Computed values

trigonal PbGeSi6 (space group P3m1)
functional: PET-MAD-S 1.6 (machine-learned potential)
remark: without LO-TO splitting
highest zone-center phonon: 482 cm⁻¹

trigonal Ti2Si3C5 (space group P3m1)
functional: GGA-PBEsol
remark: without LO-TO splitting
highest zone-center phonon: 850 cm⁻¹